DFT results

Within HSE06, a pair made of a C atom occupying an O lattice site and an Y atom occupying a Hf lattice site (C<sub>O</sub>–Y<sub>Hf</sub>) in ferroelectric orthorhombic hafnium oxide (lowest-energy configuration for each charge state) (remark: the supercell may bias an open shell's anisotropy; a charge isn't stable at this strain; not checked against measurements) is found to have a ΔE<sub>form</sub> (-2% biaxial strain, (001) plane, q = 0) of 774 meV and a strain-induced shift in formation energy for charge state q = 0, uniaxial stress along [100], ε = -1% of 133 meV.
Within ωB97M-V/C-PCM//B3LYP-D4, the aqueous oxidation of the Ge-Si bond of GeH2F-SiH3 (a cluster model of SiGe) by peracetic acid (3 further explicit waters, etchant at 1 mol/L, multistep oxidation) (remark: this method missed its lab check; ωB97M-V's barriers for Ge and SiGe are far above those from measured etch rates) is found to have an overall free-energy barrier ΔG‡ (25 °C, largest climb from the reactants or any earlier minimum) of 95.3 kJ/mol and a base-10 logarithm of the per-bond Eyring rate in s⁻¹ at 25 °C and an etchant concentration of 1 mol L⁻¹ of -3.9.
the cyclic adsorbate cyclo[C(O)CCH<sub>2</sub>CHCHCCHCH] on a Rh(100) slab was studied in rev-vdW-DF2, where its minimum adsorbate–surface O–Rh distance equals 2.12 Å, its minimum adsorbate–surface C–Rh distance equals 2.02 Å, its O–C bond distance in the adsorbate equals 1.35 Å and its max. C-C bond length (adsorbate) equals 1.53 Å.
Within rev-vdW-DF2, the reaction Si3H8* → SiH3SiHSiH3* + H* on Si-terminated IrSi(011) (axes b < a < c) precovered with 2.5 CH2CHCH2 per nm² (periodic surface cell of 1.57 square nanometres) (remark: this method missed its lab check on clean surfaces' barriers; it may split as it lands; the layer rearranges into a higher form than its reference, and a lower one may exist) is found to have a transition-state energy relative to the adsorbed reactant of 0.83 eV.
An O atom (bonded to C and Hf; accepting an H bond from N; one of 4 alike) of intact adsorbed Hf(OMe)4 on amorphous Si<sub>2</sub>N<sub>2</sub>O terminated with 1.7 NH<sub>2</sub>, 3.4 OH and 3.4 NH per nm² (surface coverage 0.85 nm⁻²) was studied in r2SCAN ΔSCF on r2SCAN+rVV10 geometries (remark: its lab check passed, but had no case like this; one small patch, and a learned potential made the glass; the surface is metastable, as it has a lower form), where its O 1s core ionization energy (relative to the vacuum level of the surface with no adsorbate, calibrated using one experimental peak) equals 536.25 eV, its O 1s BE shift from the substrate signal equals -0.11 eV, its initial-state component of the O 1s binding energy shift with respect to the substrate line equals -0.20 eV and its final-state contribution to the O 1s core-level shift relative to the substrate peak equals 0.09 eV.
Within dielectric-dependent range-separated hybrid r2SCAN, OH on S's site in free-standing monolayer GeS (puckered) (remark: such values missed their lab check) is found to have a (0/+1) thermodynamic transition level above the valence band edge of 1.62 eV, a donor ionization energy (0/+1) of 1.84 eV, a (+1/0) charge transition level relative to the vacuum level of -4.52 eV, an acceptor ionization energy (−1/0) of 2.15 eV, a (−1/0) thermodynamic transition level below the conduction band edge of 1.31 eV and a (0/-1) charge transition level relative to the vacuum level of -3.99 eV.
Within LAK on r2SCAN geometries, MgZnO<sub>2</sub> in space group Pmc2₁ with 3.12% Zr substitution on the Mg sublattice, 6.6×10²⁰ cm⁻³ (ordered-alloy model without spin-orbit coupling, periodic arrangement of neutral dopant atoms, undoped bulk r2SCAN cell dimensions) (remark: not checked against measurements) is found to have a cell volume times rms matrix element of the dopant potential between conduction states separated by 0.56 Å⁻¹ and lying 0.78 eV from the band edge of 91 eV Å³.
A C atom (bonded to 3 C) of intact adsorbed Pt(MeCp)Me3 on amorphous InGaZnO4 with 6.9 OH per nm² (coverage 0.86 per nm²) was studied in HSE06 ΔSCF on r2SCAN+rVV10 geometries (remark: not checked against measurements; one small patch, and a learned potential made the glass; the surface is metastable, as it has a lower form; partly dissociated, with a bond stretched by over 18%; a bond of the surface opens), where its core-level C 1s binding-energy shift (relative to C bonded to 3 C and Pt in gaseous Pt(MeCp)Me3) equals -1.65 eV.
Within PBEsol, a single Co adatom at an A step (with a square microfacet) of Ir(111) (remark: the same calculation in r2SCAN+rVV10 missed its lab check on metal adatoms) is found to have an adsorption energy at the base of the step, with respect to an isolated atom (negative means binding) of -5.882 eV.
Within r2SCAN, F at the (20-21)[1-210] symmetric tilt grain boundary in hcp Ru (substituting on the most compressed Ru site, one solute atom per 0.72 nm²) (remark: this method missed its lab check) is found to have a segregation energy ΔE<sub>seg</sub> from a bulk Ru substitutional site (negative if bound) of -0.48 eV.
Vacancy-assisted Bi migration in TiAl<sub>3</sub> (titanium trialuminide) (I4/mmm, #139) (Al-substitutional, in a pair with V_Al, rich limits at Δμ<sub>i</sub> = 0 or zero vacancy formation energy, whichever is reached first, without other compounds) was studied in PBEsol on r2SCAN geometries (remark: the same calculation in r2SCAN missed its lab check; an upper bound; diffusion in real samples may be far faster), where its Ti-rich activation energy for diffusion via equilibrium vacancies equals 2.45 eV and its Al-rich activation energy for diffusion via equilibrium vacancies equals 2.99 eV.
Within transition-state theory with Eckart tunneling on r2SCAN-D4//ωB97X-D3(BJ), the exchange reaction TaH<sub>2</sub>F<sub>3</sub>(g) + SiH<sub>4</sub>(g) → TaH<sub>3</sub>F<sub>2</sub>(g) + SiH<sub>3</sub>F(g) (remark: not checked against measurements) is found to have a base-10 logarithm of the limiting high-pressure rate constant k<sub>∞</sub> in cm³ molecule⁻¹ s⁻¹ at 100 °C of -22.2, a base-10 logarithm of the limiting high-pressure rate constant k<sub>∞</sub> in cm³ molecule⁻¹ s⁻¹ at 200 °C of -20.3, a base-10 logarithm of the limiting high-pressure rate constant k<sub>∞</sub> in cm³ molecule⁻¹ s⁻¹ at 300 °C of -19.0 and a base-10 logarithm of the limiting high-pressure rate constant k<sub>∞</sub> in cm³ molecule⁻¹ s⁻¹ at 400 °C of -18.1.
Within r2SCAN, a pair made of an Y atom occupying a Ge lattice site and an interstitial H atom (Y<sub>Ge</sub>–H<sub>i</sub>) in quartz-type germanium dioxide (charge 0, C1 symmetry, local vibrational mode: the 4th highest of 4, mostly of atoms other than the defect's H, in a phonon gap) (remark: its lab check passed, but had no case like this) is found to have an ω<sub>harm</sub> of 381 cm⁻¹, a harmonic wavenumber with deuterium substituted for the hydrogen atom of the defect of 372 cm⁻¹ and a harmonic frequency ω with an O atom 0.98 Å away from the defect's H labeled as ¹⁸O instead of ¹⁶O of 367 cm⁻¹.
Within HSE06, interstitial H (charge 0; as H on metal; nearest metals Zn at 1.7 Å, Zn at 1.8 Å, Ga at 2.9 Å, Ga at 3.0 Å and In at 3.1 Å) in non-crystalline In–Ga–Zn oxide with [In]:[Ga]:[Zn] = 1:4:1 (remark: not checked against measurements; a learned potential made the glass; the structure isn't a minimum in HSE06) is found to have a ½[ε(q+1/q) − ε(q/q−1)], positive if this form is never stable, counting only the hydride at -1 of 2.08 eV.
Within RPBE//r2SCAN+rVV10, the reaction CaBr2* → Ca vacancy + CaBr2(g) at a top Ca atom (originally bonded to 7 F) on CaF<sub>2</sub>(111) slab (in-plane supercell area: 1.52 nm2) (remark: not checked against measurements; a state may be metastable) is found to have an etch product desorption energy of 4.11 eV.
polar orthorhombic ZrO<sub>2</sub> (No. 29) with 3.12% of the anions replaced by N and 1.56% of the O sites vacant to balance charge (biaxially strained (-2%) (111) film, Zr<sub>32</sub>O<sub>61</sub>N<sub>2</sub> cell, single-domain polarization reversal passing through the tetragonal phase) was studied in LDA (remark: not checked against measurements), where its ferroelectric switching barrier equals 26.4 meV per formula unit, its energy of the switched state relative to the initial state, with the dopant sites unchanged equals 17.3 meV per formula unit and its ferroelectric polarization P<sub>s</sub> along c, half of the total reversal 2P_s equals 53.3 μC/cm2.
the dissociation of adsorbed CCHCHCCHC into adsorbed CHCHCCHC and adsorbed carbon on the Mo/Si-terminated tetragonal MoSi<sub>2</sub>(110) surface was studied in RPBE//rev-vdW-DF2 (remark: the barrier may be too low, as DFT didn't follow the whole path), where its transition-state energy relative to the adsorbed reactant equals 1.59 eV.
Within HSE06 band edges on the r2SCAN+rVV10 line-up, a shorted capacitor of wurtzite Zn0.67Mg0.33O (0001) between Al-ended CoAl(001) electrodes (8 cation planes thick, ordered alloy with zigzag chains of the rarer cation, CsCl-type CoAl strained to fit the film, single domain) (remark: this method missed its lab check; an interface reacted; sensitive to the k-mesh; carriers spilled into the film in r2SCAN+rVV10, so barriers and fields reflect a pinned band edge, not the interface) is found to have an electron Schottky barrier height with polarization pointing away from the interface of -0.02 eV, a Φ<sub>n</sub> (P pointing toward the interface) of -0.19 eV, a Φ<sub>p</sub> (P pointing away from the interface) of 3.48 eV and a hole injection barrier at the electrode to which the polarization points of 3.65 eV.
A pair made of an O atom occupying a P lattice site and a Ga-site vacancy (O<sub>P</sub>–V<sub>Ga</sub>) in GaP (gallium phosphide) (charge -1, spin 1/2, about C1 symmetry, nucleus: Ga with 4 P at 2.33 to 2.38 Å, 2.33 Å from the atom with the most spin) was studied in r2SCAN on HSE06 geometries, where its local spin population from Voronoi analysis equals 0.006 electrons.
Within HSE06-D3(BJ)//r2SCAN+rVV10, the reaction O-GaEt2* + O3 → O-GaEt(CH2CH2-OOOH)* (oxidant's insertion; following O-H* + GaEt3 → O-GaEt2* + C2H6; the grafted Ga is bonded to one O and one OH of the surface) on hydroxyl-terminated β-Ga<sub>2</sub>O<sub>3</sub>(010), 5.8 terminal OH and 5.8 bridging OH per nm² (1.37 nm² simulation cell) (remark: not checked against measurements; an electron probably moves on adsorption; the surface has already gained unpaired spins) is found to have an E<sub>ads</sub> of the unreacted molecule (negative = bound) of -1.14 eV.
Within r2SCAN + one-dimensional multiphonon theory with HSE06 coupling, an As atom occupying an O lattice site (As<sub>O</sub>) in ZnO (zinc oxide) (total spin moment of 0 μB in the +3 charge state and 1 μB in the +2 charge state) (remark: it has rearranged away from the named sites; the same atoms are lower as another defect; a lower electronic state was found; one charge is never the lowest (negative U); one vibration describes it poorly; from an extrapolated curve; other routes probably dominate; such values missed their lab check badly, and real capture can be far faster) is found to have an electron capture cross-section σ<sub>n</sub> at 300 K via direct multiphonon emission, defect charge q = +3 before capture of 2.3e-16 cm².
Within DD-RSH-CAM, Mn on Te's site in alpha-TeO2 (P41212) (remark: this method missed its lab check on levels) is found to have an emission linewidth at 300 K for electron capture by the -1 charge state of 0.88 eV.
Within ωB97M-V//r2SCAN+rVV10, the reaction Cu* + Cl* + CH3CN(g) → Cu vacancy + CuCl(CH3CN)(g) at a top Cu atom (originally bonded to 3 Cl) on CuCl(110) slab (in-plane supercell area: 1.60 nm2) (remark: not checked against measurements; the whole slab distorted, so it may not be the real surface) is found to have a ΔE<sub>rxn</sub> per atom removed (overall reaction) of 1.07 eV.
the surface reaction of adsorbed TiBr<sub>4</sub> with adsorbed H, giving adsorbed TiBr<sub>3</sub> and HBr, on Si-terminated C54-TiSi<sub>2</sub>(111) carrying 17.6 pre-adsorbed H per nm² (periodic surface cell of 1.36 square nanometres) was studied in harmonic transition-state theory on rev-vdW-DF2 (remark: this method missed its lab check on clean surfaces' barriers; the surface itself rearranges; an adsorbed state may be short-lived; the layer has a lower arrangement that the search missed; the barrier may be too high, as the path starts above the reactants' lowest state; the layer rearranges into a higher form than its reference, and a lower one may exist; the search may have missed a lower arrangement of the layer; may include a further rebuilding of the surface; the path's real top is probably higher; only an estimate, as no saddle converged; may be too fast, as any rise to the separated fragments isn't counted), where its lg(k<sub>f</sub>/s⁻¹) at 200 °C, site-normalised, unit coverages equals -10.1, its lg(k<sub>f</sub>/s⁻¹) at 300 °C, site-normalised, unit coverages equals -6.1 and its lg(k<sub>f</sub>/s⁻¹) at 400 °C, site-normalised, unit coverages equals -3.2.
Within PBEsol on HSE06 geometries, a pair made of a La atom occupying a Zr lattice site and a La atom occupying a Zr lattice site (La<sub>Zr</sub>–La<sub>Zr</sub>) in zircon (ZrSiO<sub>4</sub>) (charge +2, spin 2, about C2 symmetry, nucleus: O with 1 Si at 1.65 Å and 2 Zr at 2.20 to 2.30 Å, 2.3 Å from the atom with the most spin, mean of 2 alike) (remark: the defect's images may have set the spin's place) is found to have an a<sub>iso</sub>(¹⁷O) of -7.34 MHz, an A<sub>dip</sub>(¹⁷O) (A∥ = A<sub>iso</sub> + 2A_dip) of -10.8 MHz, a ¹⁷O quadrupolar coupling constant C<sub>Q</sub> of 3.00 MHz and a local spin population from Voronoi analysis of 0.276 electrons.
A pair made of a F atom occupying a C lattice site and a vanadium atom occupying a Si lattice site in 4H-silicon carbide (4H polytype, charge +2, spin 1, on the hexagonal site of C and the quasi-cubic site of Si, about C1 symmetry, nucleus: Si with 4 C at 1.86 to 1.89 Å, 3.09 Å from the atom with the most spin) was studied in PBEsol on HSE06 geometries (remark: the isotropic part lacks core polarization), where its isotropic hyperfine constant a(²⁹Si) equals -19.0 MHz and its anisotropic part b of the silicon-29 hyperfine interaction (where A∥ = a + 2b) equals -0.96 MHz.
Within r2SCAN, Si-doped Zn<sub>2</sub>SnO<sub>4</sub> (P<sub>4122</sub>), 12.5% Si_Zn, 3.1×10²¹ cm⁻³ (periodic array of neutral dopants, site beside 4 O, at the undoped r2SCAN lattice, lowest competing form, site symmetry 2) (remark: not checked against measurements) is found to have an energy relative to the favored configuration with site symmetry 1 of 0.35 eV, a mean bond distance between the silicon atom and its first neighbours of 1.659 Å, a shortest nearest-neighbour bond length at the silicon atom of 1.655 Å, a max. Si NN distance of 1.662 Å and a Si off-center displacement of 0.04 Å.
The 15 non-hydroxyl O atoms (those within 4 Å of the defect) at interstitial H (charge +1; as a hydroxyl; nearest metals Ga at 2.3 Å, Ga at 2.4 Å, In at 2.5 Å, Ga at 3.0 Å and In at 3.0 Å) in amorphous In-Ga oxide (In:Ga = 1:2) was studied in r2SCAN (remark: not checked against measurements; a learned potential made the glass; without the cell's charged background, about 0.2 eV higher per unit of positive charge), where its average O 1s XPS binding-energy shift (initial-state approximation, referenced to the same atoms without the defect) equals 0.09 eV.
Within optB88-vdW//rev-vdW-DF2, SiHCl<sub>3</sub>* → SiHCl<sub>2</sub>* + Cl*, Co/Si-terminated CoSi(100), 0.6 iPr-dad nm⁻² precoverage (1.56 nm² cell, iPr-dad: 1,4-diisopropyl-1,4-diazabutadiene) (remark: the same calculation in rev-vdW-DF2 missed its lab check on clean surfaces' barriers; the clean surface's value is doubtful; the clean surface's cell may differ in width) is found to have a difference in gas-referenced transition-state energy between the covered and clean surfaces (covered − clean) of -0.32 eV.
Within HSE06 on r2SCAN geometries, 3C-SiC (space group F-43m) doped with 1.5×10²¹ cm⁻³ V occupying 3.12% of the Si sites (non-SOC calculation, ordered array of charge-neutral dopants, undoped r2SCAN cell parameters, dopant point group -42m) (remark: not checked against measurements; another form is close in energy, and other methods may prefer it) is found to have a host-core-aligned shift of the valence band maximum (VBM) with doping of -0.116 eV, a valence-band-edge spectral weight after doping of 94 %, an atom-projected weight of V at the valence band edge E<sub>V</sub> of 2.4 %, an exchange splitting of the valence band maximum (minority minus majority spin) of 0.010 eV, a ΔE<sub>C</sub> on doping (host-core aligned) of -0.011 eV and a conduction-band-edge spectral weight after doping of 90 %.
An N atom (bonded to 3 H, and to Ta of the surface) of intact adsorbed NH3 on adsorbate-free cubic-phase TaN(100) with structural distortion (surface coverage 0.65 nm⁻²) was studied in r2SCAN on r2SCAN+rVV10 geometries (remark: the thin slab distorts; the surface is metastable, as it has a lower form), where its net Bader charge of the nitrogen atom in the ground state equals -1.26 e, its q<sub>Bader</sub>(N) with the core hole (hole charge included) equals -1.50 e and its increase in the adsorbate's Bader electron population with the core hole (an overestimate of the charge transfer) equals 0.74.
Within r2SCAN+rVV10 on rev-vdW-DF2 geometries, an ordered monolayer of the phosphonic acid C4H11O3P (R-PO(OH)2 → RPO3H* + ½ H2, R = butyl) on clean Re(0001) single-crystal surface (remark: this kind of calculation missed its lab check) is found to have a coverage Γ of lowest E per molecule (tested at 3.81, 4.36 and 5.08) of 5.08 molecules/nm².